Simulation summary

* interstitial H2 in low-density a-InGaZnO4 (5.24 g/cm³), mean across sites adjacent to voids: HSE06 + transition-state theory with r2SCAN prefactors (remark: a learned potential made the glass; not checked against measurements) log₁₀(k/s⁻¹), H2 to M–H + hydroxyl via the lowest barrier, charge state 0, 100 °C 4.2, log₁₀(k/s⁻¹), H2 to M–H + hydroxyl via the lowest barrier, charge state 0, 250 °C 6.1, log₁₀(k/s⁻¹), H2 to M–H + hydroxyl via the lowest barrier, charge state 0, 400 °C 7.1